First-principles data

YAg9Bi2 in C2/m, neutral Ag vacancy (site 1 of 3), 36-atom cell
functional: HISS
density of states within about 0.4 eV of the Fermi level: 0.355 states/eV per atom